Computed values

Compound & Symmetry & Case & Functional & Remark & Surface energy [J/m²] \\
\hline
monoclinic ordered CaTa$_{0.5}$Nb$_{0.5}$N$_2$ (10$\bar{1}$) surface & P2/m & - & DFT (r2SCAN) & - & 1.01 \\
orthorhombic ordered In$_{0.5}$Ga$_{0.5}$As$_{0.5}$P$_{0.5}$ (102) surface & I2$_1$2$_1$2$_1$ & - & DFT (r2SCAN) & - & 0.70 \\
tetragonal Ca$_8$GeSb (102) surface & P4mm & - & r2SCAN+rVV10 & - & 0.59 \\
trigonal C$_2$K$_2$Pd (21$\bar{3}$0) surface & P$\bar{3}$m1 & - & DFT (r2SCAN) & - & 0.37 \\
tetragonal Al$_4$CuSc (001) surface & I4/mmm & - & DFT (r2SCAN) & - & 1.45 \\
orthorhombic HoPdSc (201) surface & Pnma & - & DFT (r2SCAN) & - & 1.30 \\
tetragonal B$_2$CoFe$_5$ (116) surface & I$\bar{4}$m2 & - & DFT (r2SCAN) & - & 2.68 \\
hexagonal SSb$_2$Se$_2$ (0001) surface & P6$_3$mc & - & r2SCAN+rVV10 & - & 0.16 \\
trigonal As$_2$MoTe$_2$ (01$\bar{1}$3) surface & P3m1 & - & DFT (r2SCAN) & may be polar & 0.60 \\
tetragonal Al$_2$SnTe (100) surface & I$\bar{4}$2d & - & DFT (r2SCAN) & - & 0.58 \\
tetragonal Al$_7$Ti (113) surface & P4/mmm & - & DFT (r2SCAN) & - & 1.08 \\
triclinic As$_4$Br$_2$Cl$_4$F$_7$ORb$_3$ (1$\bar{1}$0) surface & P1 & - & DFT (r2SCAN) & - & 0.09 \\
orthorhombic Hf$_2$Pt$_3$TiZn$_3$ (010) surface & Cmcm & - & DFT-PBEsol & - & 1.84 \\
Hf4CN3 & P63mc & (10-11) surface & DFT (r2SCAN) & - & 2.26 \\
ZnAl2SnSb4 & I-42m & (101) surface & DFT (r2SCAN) & - & 0.68 \\
tetragonal ordered BeSe$_{0.5}$S$_{0.5}$ (102) surface & I$\bar{4}$2d & - & DFT (r2SCAN) & - & 0.62 \\
orthorhombic NO$_7$Sc$_8$ (104) surface & Pmmm & - & DFT (r2SCAN) & - & 1.18 \\
B2 AlCo (211) surface & - & - & DFT (r2SCAN) & - & 2.72 \\
TmMgS2 & Fd-3m & (211) surface & DFT (r2SCAN) & - & 0.67 \\
orthorhombic HfO$_3$Rb$_2$ (010) surface & Pnma & - & DFT (r2SCAN) & - & 0.24 \\
orthorhombic Ag$_3$Ge$_3$P$_6$SiSn (110) surface & Fmm2 & - & r2SCAN+rVV10 & - & 1.20 \\
tetragonal Cs$_2$Cu$_4$Ge$_4$RbSe$_{12}$Tl (110) surface & P4cc & - & DFT (r2SCAN) & - & 0.21 \\
trigonal Be$_{15}$FePd$_2$ (10$\bar{1}$1) surface & P3m1 & - & DFT-PBEsol & - & 2.35 \\
MgPtO3 & C2/m & (001) surface & DFT (r2SCAN) & may be polar & 1.70 \\
rhombohedral C$_7$N (0001) surface & R3m & - & DFT (r2SCAN) & - & 0.07 \\
monoclinic BaLaN$_3$Nb$_2$O$_3$ (210) surface & Pc & - & DFT (r2SCAN) & - & 1.30 \\
TiWRe2 & Fm-3m & (331) surface & DFT (r2SCAN) & - & 3.65 \\
monoclinic O$_8$Pb$_6$Zr (011) surface & P2$_1$/c & - & DFT (r2SCAN) & - & 0.56 \\
trigonal B$_5$Cr$_2$ (10$\bar{1}$3) surface & P$\bar{3}$m1 & - & DFT (r2SCAN) & - & 2.43 \\
cubic Ni$_2$O$_4$Si (100) surface & Fd$\bar{3}$m & - & r2SCAN+U & may be polar & 2.39 \\
monoclinic As$_2$PbPo$_4$ (40$\bar{1}$) surface & C2/m & - & r2SCAN+rVV10 & - & 0.36 \\
tetragonal BiIn$_3$Te$_4$ (001) surface & I4/mmm & - & r2SCAN+rVV10 & - & 0.36 \\